Simulation summary

We ran DFT-r2SCAN on Ti3MnFe2Co2 (R-3m) and found that its shear modulus of elasticity is 90 GPa and its elastic modulus (E) is 228 GPa.